With LDA, we obtain for LaZrCo2Si2 (P-3m1) ((0001) biaxial strain, ε_∥ = -3%, ε_⊥ = 0) a DOS within ~0.2 eV of E_F of 0.865 states/eV per atom.
With LDA, we obtain for AuSeCl (P-1) (remark: doubtful) a hole effective mass (harmonic mean over directions) of 1.402 m_e.
Calculations on K2Na2Cu4Te3Se (Cm) with HSE06 yield a ρ_calc of 4.537 g/cm^3, a ⟨d_NN⟩ of 2.780 angstrom, an a-axis lattice constant of 19.94 angstrom, a unit-cell edge length b of 4.388 angstrom, a c lattice constant of 7.600 angstrom and an angle β between the conventional lattice vectors a and c of 112.3 degrees.
Calculations on ordered KNa0.5Li0.5S (P-4m2) with vdW-DF-cx yield a calculated energy gap of 2.89 eV.